PET-MAD-S 1.6 (machine-learned potential) gives a neutral W interstitial in WZrS4 [P-6m2] (24-atom cell, from the pure elements) (remark: doubtful: it includes the strain energy of another functional's geometry) a defect formation energy of 0.87 eV.
AM05 predicts that a neutral Bi vacancy in R-phase BiFeO₃ (30-atom supercell, elemental reference states) (remark: doubtful: it includes the strain energy of another functional's geometry) has a defect formation energy of 3.68 eV.
r2SCAN+rVV10 predicts that a neutral S-on-Pb antisite defect in rocksalt PbS (32-atom simulation cell, Pb-rich chemical potentials) (remark: doubtful: it includes the strain energy of another functional's geometry) has a defect formation energy of 4.61 eV.
DFT (LDA) gives a neutral As-on-Ga antisite defect in CuAu-ordered GaAlAs₂ (64-atom supercell, elemental reference states) a defect formation energy of 2.03 eV.